Computed values

Formula & Space group & Functional & Result \\
\hline
orthorhombic Hg$_4$CsCl$_5$ & Immm & r2SCAN+rVV10 & density 5.91 g/cm³; energy above the convex hull of competing phases 61 meV atom⁻¹; atomisation energy per atom 2.03 eV atom⁻¹ \\
monoclinic Cu$_4$Ca$_3$Si$_2$ & C2 & r²SCAN & density 4.35 g/cm³; energy above the convex hull of competing phases 37 meV atom⁻¹; atomisation energy per atom 3.77 eV atom⁻¹; density of states at the Fermi energy 0.31 per eV per atom \\